Computed values

According to r2SCAN, rhombohedral AlV3Nb2 (space group R-3m) ((11-20) in-plane biaxial strain of +1.2%) has a calculated energy band gap of 0.0 eV.
At the PET-MAD-S 1.6 (machine-learned potential) level, tetragonal ordered In0.5Al0.25Ga0.25Se (space group I-42m) (in the In2AlGaTe4 lattice) shows a minimum optical phonon frequency ω_min at the Γ point (imaginary modes negative) of -45.16 cm^-1.
According to LDA, rhombohedral Al6BAs7 (space group R3m) (remark: doubtful: it includes the strain energy of another functional's geometry) has a formation energy per atom of -0.3 eV/atom.
At the MACE-MPA-0 (machine-learned potential) level, ScTi2Co3 (space group P4/mmm) shows a volume per atom of 14 Å³ per atom.